Simulation summary

* vacuum-separated ZrO2 (112) slab containing 8 cation planes and constructed from the tetragonal structure (space group P42/nmc), indexed to lattice parameters 3.6, 3.6 and 5.2 Å, peroxo groups on both faces, from 1 added O per 37 Å² cell on each: one-shot HSE06 on r2SCAN+rVV10 orbitals and geometries (remark: not checked against measurements) surface formation energy (mean of both faces, relative to the crystal and free O2 at 0 K) 1.44 J m-2, total energy referenced to the bulk monoclinic (P21/c) crystal and isolated O2 molecules at T = 0 K 511.9 meV per cation, parent bulk phase energy with the monoclinic (P21/c) bulk set to zero 96.6 meV per cation, reaction energy per O added to the bare film as a peroxide from O2 (negative if favourable) -0.383 eV, ionization energy shift with respect to the bare film (referenced to the bulk band edge, average of both faces) 1.20 eV
* 4H-SiC (space group P63mc), interstitial N, 4H polytype, charge +2, spin 1/2, about Cs symmetry, nucleus: C with 1 N at 1.27 Å and 2 Si at 1.90 Å, 1.27 Å from the atom with the most spin: hybrid DFT (HSE06) principal ¹³C hyperfine coupling constant of smallest magnitude 16.1 MHz, ¹³C hyperfine principal value A2 (intermediate in magnitude) -44.2 MHz, principal ¹³C hyperfine coupling constant of largest magnitude -50.5 MHz, core-polarization correction to the ¹³C Fermi-contact hyperfine coupling -20.8 MHz
* bare (110)-oriented tungsten surface, C atom (in C6H17N3Si; bonded to 2 H and N, and to 3 W of the surface) of reacted SiH(NMe2)3 (split into C6H18N3Si (on W) and H (on W)), at a coverage of 0.88/nm²: r2SCAN+rVV10 (remark: other products may be lower) smallest bonded C–H distance 1.11 angstrom, longest C–H bond 1.12 angstrom, carbon–nitrogen bond length 1.47 angstrom, d_min(C_ads–W_surf) 2.31 angstrom, longest adsorbate–surface C–W bond 2.59 angstrom, z coordinate relative to the highest non-hydrogen atom of the slab without adsorbate 1.8 angstrom
* SiI4 on clean anatase TiO2(101), non-dissociative adsorption, θ = 0.86 nm⁻²: r2SCAN+rVV10 (remark: not checked against measurements; at best metastable, as a reacted form is lower in r2SCAN+rVV10) adsorption energy, defined as E(adsorbate/surface) − E(surface) − E(free adsorbate) -1.13 eV
* TaN (space group P-6m2), free-standing 0.61 nm diameter [2-1-10] nanowire, 8 atoms per repeat, as Ta4N4, 300 K, current along the wire: RPBE on rescaled r2SCAN geometries (remark: not checked against measurements) G_ball 3.00 G₀, ballistic conductance per unit area 0.777 ×10¹⁵ S/m², ballistic conductance per unit area normalised by its bulk value 18.8, conductivity normalised by its bulk value at the same constant τ 20.3, proportion of the ballistic conductance G_bal in the spin channel with the higher transmission 50 %
* single Mo adatom at a close-packed step on Mo(110) with Ge in every other edge site: r2SCAN+rVV10 (remark: this method missed its lab check on metal adatoms; the adatom is metastable, as it's lower once it enters or rearranges the surface; the slab's magnetism may be an artefact; the added element's arrangement is assumed) adsorption energy at the step foot, relative to the free atom (negative = bound) -5.179 eV
* otherwise clean Ge(001)-2×1, reaction SiH2* → SiH* + H* (decomposition of an adsorbed fragment; the group's H moves to a surface Ge atom that is two bonds from its site) bridging the two atoms of one dimer (Ge and Sn), 2.56 nm² cell: transition-state theory on r2SCAN+rVV10 (remark: this method missed its lab check on barriers; the surface rearranged as it relaxed) log10 of the rate constant in s⁻¹ from the start of the path at 300 °C 2.7, log10 of the rate constant in s⁻¹ from the start of the path at 400 °C 4.2, log10 of the rate constant in s⁻¹ from the start of the path at 500 °C 5.3
* gas-phase ion-pair formation e⁻ + SeH(OiPr) → SeH⁻ + OiPr⁺ (rearranged) + e⁻: r2SCAN-D4//ωB97X-D3(BJ) (remark: not checked against measurements) thermochemical threshold at 0 K 5.62 eV
* aqueous cleavage of the Zn-O bond of Zn(OH)(H2O)2-OGa(OH)2(H2O) (a cluster model of an oxide of In, Ga, Zn or Sn, such as IGZO or ITO) by acid hydrolysis with H3O⁺, 3 more waters included explicitly, 1 mol dm⁻³ etchant, proceeds by hydrolysis: B3LYP-D4/C-PCM (remark: this method missed its lab check; the metal has fewer neighbors than in many solids, so may react far more easily than its film; the metal may hold too few waters; ωB97M-V's barriers on metals are below measured ones; forms with a further bridge, which can be much lower, were left out) increase in Gibbs energy at 25 °C across the pair of points setting the barrier in ωB97M-V 15.0 kJ mol⁻¹
* amorphous In-Ga-Zn oxide (In:Ga:Zn = 1:3:2), In atom (neighbours O at 2.08, 2.11, 2.11, 2.15 and 2.20 Å; nearest metal In at 3.21 Å), defect-free, quenched sample 7: DFT (r2SCAN) (remark: not checked against measurements; a learned potential made the glass) initial-state chemical shift of the In 1s binding energy from its mean in the defect-free film -0.45 eV
* N3≡Ga• dangling bond near the Al2SiO5/GaN(0001) interface, Ga-face GaN(0001)/Al2SiO5, interface no. 1, 0.8 Å on the GaN side: TASK (remark: one site in one model; the same calculation in HSE06 failed its lab check on Si and SiC) effective correlation energy U (negative for negative-U behavior), charge state 0 0.87 eV
* the 180° domain wall on (010) in polar orthorhombic (Pca21) Hf0.889La0.056Ta0.056O2, with the tetragonal pattern kept and the polar layers in register, one random arrangement of 216 sites: LDA on r2SCAN+rVV10 geometries (remark: not checked against measurements; a layer may have turned towards the monoclinic phase) EDW 370 mJ/m²
* 6.25 cat% Al-doped polar orthorhombic HfO2 (Pca21) with charge-compensating vacancies on 1.56% of the oxygen sites and dopants sequentially filling neighboring cation layers perpendicular to the c axis, zero stress, Hf30Al2O63 supercell, homogeneous polarization switching via the tetragonal phase: HSE06 on r2SCAN+rVV10 geometries (remark: the tetragonal structure is distorted) calculated energy band gap (at the transition state) 5.79 eV
* single K atom inserted into an amorphous SiN:H network with 20 at.% H, in charge state 0, mean value across supercells: DFT (r2SCAN) (remark: not checked against measurements; the glass is a bond-switching model; charge or spin leaves the guest in some cells; a lower path may be missing; the guest binds to a flaw of the glass in some cells) barrier to diffuse 10 Å from its lowest-energy site 2.20 eV
* H-Si(100) surface (2×1, 1 H on each dimer atom), etch step (*Si)2(*SiH)SiF + HF(g) + H2O(g) → (*Si)2SiF2 + *SiH2 + H2O(g) (HF breaking the Si-Si dimer bond, with H2O as the proton's relay; doped with As; As in place of a subsurface Si, two bonds from the site), cell area 1.18 nm²: HSE06-D3(BJ)//r2SCAN+rVV10 (remark: a state is metallic, and so sensitive to the k-mesh; its electronic state is in doubt; its k-points omit Γ, so the gap may be too wide) calculated pre-reaction bandgap of the thin slab with surface states 0.00 eV
* Ru (0001), bare, reaction Mo(NtBu)2(NMe2)2 → Mo(NtBu)(NMe2)2* + NtBu* (Mo(NtBu)2(NMe2)2 = bis(tert-butylimido)bis(dimethylamido)molybdenum), at a gas pressure of 10 Pa, in a 1.57 nm² simulation cell: transition-state theory on optB88-vdW//r2SCAN+rVV10 (remark: r2SCAN+rVV10 missed its lab check on sticking probabilities; other bonds change too; with estimated vibrations) log10[k(250 °C)/s⁻¹] for the adsorbed precursor state reacting 11.4
* aluminum-doped wurtzite Zn0.67Mg0.33O (8.33% of the cation sites) with 4.17% compensating cation vacancies, zero stress, one Zn26Mg16Al4O48 special quasirandom structure (SQS): hybrid DFT (HSE06) (remark: not checked against measurements) static relative permittivity εr normal to c at constant strain 7.03, static dielectric constant along c at fixed strain 8.49
* an N dangling bond (backed by two Si) near the interface of Si3N4 on the polar faces of GaN, 2.4 Å into the amorphous Si3N4 from interface 2, the N face, (000-1), of GaN against Si3N4, total charge 0, reaction: N• + H2 → N-H + H: hybrid DFT (HSE06) (remark: one path at one site in one model; the released atom ends up bonded, not free; not checked against measurements) IS energy referenced to the separated reactants, neutral dangling bond and gas-phase H2 0.41 eV, transition-state energy relative to the isolated neutral dangling bond and gas-phase H2 1.35 eV, E(separated products) − E(separated reactants) 0.33 eV
* 6.25 cat.% Gd + 6.25 cat.% Sc co-doped tetragonal HfO2 (P42/nmc) with compensating O vacancies on 3.12% of O sites, zero stress, one Hf28Gd2Sc2O62 special quasirandom structure (SQS): r2SCAN+rVV10 (remark: the tetragonal cell is distorted, and is tetragonal only on average) average QTAIM atomic charge of Gd 2.22 e, average QTAIM atomic charge of Hf 2.73 e, average QTAIM atomic charge of Sc 2.13 e, average QTAIM atomic charge of O -1.37 e
* beta-Si3N4 (space group P63/m), Y on Si's site, charge +1, spin 1, about Cs symmetry, nucleus: Y with 7 N at 2.20 to 2.91 Å, part of the defect, 4.05 Å from the atom with the most spin: hybrid DFT (HSE06) spin density integrated over the atom's Voronoi cell 0.000 electrons
* amorphous In-Ga-Zn oxide (In:Ga:Zn = 3:1:2), In atom (bonded to 5 O; 3.76 Å from the defect) at an O vacancy holding one H (charge +1; as H on metal; the missing O was bonded to 2 In and 1 Ga; nearest metals In at 2.0 Å, In at 2.4 Å, Ga at 2.4 Å, Ga at 3.2 Å and Zn at 3.5 Å): DFT (r2SCAN) (remark: such values missed their lab check, which had only other elements; a learned potential made the glass) ¹¹⁵In quadrupole coupling C_Q (eQV_zz/h) -326 MHz, ηQ 0.61
* gas-phase DEA channel HfCl3(OCH2CF3) + e⁻ → HfCl3⁻ + OCH2CF3: ωB97M-V//ωB97X-D3(BJ) (remark: not checked against measurements) thermochemical threshold at 0 K 4.03 eV
* a-InGaZnO4:F_i, site occupied as fluoride at defect charge -1, F bound 1.92 Å from Ga and 2.12 Å from Zn, electron chemical potential at the CBM, ½F2 reference state: hybrid DFT (HSE06) (remark: a learned potential made the glass; not checked against measurements; one site in one model) formation energy of the defect in the -1 charge state -3.14 eV
* fcc Al(111) slab with one Ta adsorbate atom per surface supercell, surface area per cell: 111 Å²: DFT (r2SCAN) (remark: not checked against measurements) share of surface-reflected electrons that conserve k∥ 0.49, electron interband reflection coefficient 0.07
* polar orthorhombic (space group No. 29) HfO2 co-substituted with Al (6.25% of cation sites) and Y (6.25% of cation sites) plus compensating O-site vacancies (3.12% of O sites), zero external stress, one special quasi-random Hf28Al2Y2O62 cell, domain-wall-free switching with interchange of the spacer and polar layers: DFT-PBEsol (remark: the same calculation in r2SCAN+rVV10 missed its lab check; the polar phase is strongly distorted; real films switch at far lower fields) intrinsic Ec from the steepest slope of the path (forward) 6.7 MV/cm, backward-switching intrinsic Ec, from the steepest gradient of the energy–polarization path 4.1 MV/cm
* gaseous WCl3(OH), name: trichloro(hydroxo)tungsten: binary-encounter-Bethe (BEB) theory on Hartree-Fock orbitals with an ωB97M-V threshold (remark: not checked against measurements; Hartree-Fock's electronic state may differ from DFT's) electron-impact TICS at 70 eV 14.7 Å², electron-impact TICS at 100 eV 14.4 Å², electron-impact TICS at 200 eV 11.5 Å², electron-impact TICS at 500 eV 6.78 Å², electron-impact TICS at 1000 eV 4.12 Å²
* C-type yttrium oxide, yttrium–oxygen divacancy (VY–VO), lowest-energy configuration for each charge state: hybrid DFT (HSE06) (remark: not checked against measurements) trace of the relaxation volume tensor for q = -1, EF at the VBM 7.5 Å³, relaxation volume ΔV_rel of the -1 charge state, Fermi energy at the conduction band edge 2.9 Å³, biaxial strain coefficient of the defect formation energy ((001) plane, tensile positive), lowest value over all orientations, charge state -1, Fermi energy at the valence-band edge -95 meV/%, upper bound over defect orientations of the formation energy change per unit tensile biaxial strain in the (001) plane, charge -1, Fermi level at VBM -57 meV/%, strain sensitivity of the defect formation energy under [110] uniaxial tensile stress, signed minimum over orientations (q = -1, Fermi level at VBM) -72 meV/%, max. dE_f/dε over orientations (uniaxial stress ∥ [110], tensile ε > 0, q = -1, EF = E_VBM) 26 meV/%
* an O vacancy near the interface of amorphous SiO2 on amorphous InGaZnO4 (model 2), 1.8 Å into the amorphous SiO2 from interface 1, total charge 0, reaction: Si-Si + H2O → Si-OH + H-Si: HISS (remark: one path at one site in one model; the bonds that change differ from those named; may include a change elsewhere in the stack; more than one step, with one saddle converged; not checked against measurements) ETS relative to neutral site + H2O(g) 0.20 eV
* Ti at Zr's lattice site in an m-ZrO2(010) stack between TiN(001) electrodes, excess O 5.5 nm⁻², distance to the outermost electrode plane 3.1 Å, interface 1, in ZrO2 (monoclinic), coordination 7 O, sheet density 9.2×10¹³ cm⁻²: LAK (remark: one site in one model; another form of the defect shifts it differently; only its sign was checked against measurements) electron injection barrier shift (positive = EWF increase) -0.05 eV
* an isolated pair of neutral Sc and Hg atoms, lowest electronic state found, positive if the Hg end is positive: scalar-relativistic r2SCAN permanent dipole moment (PDM) at R = 2.2 Å -1.56 D, permanent dipole moment (PDM) at R = 2.4 Å -1.52 D, permanent dipole moment (PDM) at R = 2.6 Å -1.55 D, permanent dipole moment (PDM) at R = 2.8 Å 0.24 D
* NH2- and H-covered AlN(10-10), each outermost Al bearing one NH2 and each outermost N one H, reaction N-H* + N-Hf(NH2)3* → (N)2Hf(NH2)2* + NH3 (condensation; following N-H* + HfCl4 → N-HfCl3* + HCl and then N-HfCl3* + NH3 → N-HfCl2(NH2)* + HCl and then N-HfCl2(NH2)* + NH3 → N-HfCl(NH2)2* + HCl and then N-HfCl(NH2)2* + NH3 → N-Hf(NH2)3* + HCl; the grafted Hf is bonded to one NH and one NH2 of the surface), 0.93 nm² supercell: transition-state theory on r2SCAN+rVV10 (remark: not checked against measurements; the products lie above the transition state) log10 k (k in s⁻¹) at 100 °C 6.9, log10 k (k in s⁻¹) at 200 °C 8.0, log10 k (k in s⁻¹) at 300 °C 8.7, log10 k (k in s⁻¹) at 400 °C 9.2
* CH2-bridged OSG (SiCOH) with CH2 at 25% of the bridging sites (modeled as Si32C16O48H32), reaction Si-O + H2 → Si-H + H-O of one molecule with one Si-O bond, one typical bond, r = 1.63 Å, θ(Si–O–Si) = 128°, nearest neighbors of attacked Si: 4 O, of leaving O: 2 Si: PBE0-D3(BJ) on r2SCAN+rVV10 geometries (remark: not checked against measurements; the glass is a bond-switching model) insertion energy of the intact molecule from the gas phase to a site beside the bond in the empty glass -0.13 eV